{"formula": "hexagonal Y₂PtSi₃", "sg": "P6/mmm", "xc": "vdW-DF3-opt2", "mean density of states in a window of roughly ±0.4 eV centred on EF [states/eV per atom]": 0.343}
{"formula": "tetragonal Cu₂SiTe₄", "sg": "P4̄2m", "case": "Pd_{Cu} defect, 1 in 8", "xc": "PBEsol", "mean density of states in a window of roughly ±0.4 eV centred on EF [states/eV per atom]": 0.614}
{"formula": "YPdAuIn", "sg": "F-43m", "xc": "r2SCAN+SOC", "mean density of states in a window of roughly ±0.4 eV centred on EF [states/eV per atom]": 0.461}
{"formula": "rhombohedral Ba₂Pd₃In", "sg": "R3̄m", "case": "neutral Vac_{Pd} defect, 24-atom cell", "xc": "LDA", "mean density of states in a window of roughly ±0.4 eV centred on EF [states/eV per atom]": 0.580}
{"formula": "trigonal Pd₂Ni₂AgIn₅", "sg": "P3m1", "xc": "LDA", "mean density of states in a window of roughly ±0.4 eV centred on EF [states/eV per atom]": 0.436}
{"formula": "hexagonal Mg₃Y₃PtAgAl", "sg": "P6̄", "xc": "r²SCAN", "mean density of states in a window of roughly ±0.4 eV centred on EF [states/eV per atom]": 0.642}
{"formula": "Ca4HfNb3N8", "sg": "R-3m", "xc": "mBEEF", "mean density of states in a window of roughly ±0.4 eV centred on EF [states/eV per atom]": 0.297}
{"formula": "In2GeGa2Te5", "sg": "Cm", "xc": "r²SCAN", "mean density of states in a window of roughly ±0.4 eV centred on EF [states/eV per atom]": 0.333}
{"formula": "hexagonal Sc₂Al", "sg": "P6₃/mmc", "case": "In_{Al} defect, 8.33% In", "xc": "r²SCAN", "mean density of states in a window of roughly ±0.4 eV centred on EF [states/eV per atom]": 1.023}
{"formula": "La5Zn2Sn", "sg": "I4/mcm", "xc": "PBEsol", "mean density of states in a window of roughly ±0.4 eV centred on EF [states/eV per atom]": 1.252}
{"formula": "Co3NiP4", "sg": "Pm", "case": "neutral P vacancy (next to 4 Co and 2 Ni), 32-atom cell", "xc": "PBEsol", "mean density of states in a window of roughly ±0.4 eV centred on EF [states/eV per atom]": 0.475}
{"formula": "hexagonal Hf₄InGaN₂", "sg": "P6̄m2", "case": "S_{N} defect, 1 in 8", "xc": "MGGAC", "mean density of states in a window of roughly ±0.4 eV centred on EF [states/eV per atom]": 0.321}